Simulation summary

Compound  Symmetry  Case  Theory  Result
Rh2O3  R-3c  (0001) surface, 7.0 Å film  revPBE  ionization potential (IP) 4.7 eV
MoSSe  No. 8  isolated sheet, thickness 1 layer  HSE06@PBE  computed lowest direct band-gap energy E_dir 2.010 eV
palladium ditelluride(111) surface  No. 205  slab thickness = 3.8 Å  r2SCAN  average nearest-neighbor distance ⟨dNN⟩ 2.879 Å; film thickness measured between the outermost atomic centers 1.846 Å; smallest interatomic separation 2.879 Å
CsTlClI(110) surface  No. 99  slab thickness = 13.7 Å  HSE06@PBE  ionization potential (IP) 5.3 eV